DFT results

At the DFT (PBE) level, a free-standing 2D crystal of yttrium triiodide (YI3) (in the BiI3 lattice) shows a conduction band minimum below the vacuum level of 3.5 eV.
At the PET-OMat-S (machine-learned potential) level, PdSb4 (Ccce, orthorhombic) (remark: without LO-TO splitting) shows a top zone-centre optical mode of 117 cm^-1.